Simulation summary

Crystal  Symmetry  Case  Theory  Remark  Log10 of the vacancies per host atom needed to trap half of the He (100 °C)  Log10 of the vacancies per host atom needed to trap half of the He (400 °C)  Log10 of the vacancies per host atom needed to trap half of the He (800 °C)
RuSi  No. 221  He bound to the Ru vacancy  PBEsol on rescaled r²SCAN geometries  not checked against measurements  -58.4  -32.1  -19.9
WSi2  I4/mmm  He trapped at a vacancy of W  DFT-r2SCAN  not checked against measurements  -61.3  -34.2  -21.7